Simulation summary

formula	space group	theory	calculated VBM–CBM gap [eV]
Rb5CuAs2	P63/mmc	r2SCAN+rVV10	0.30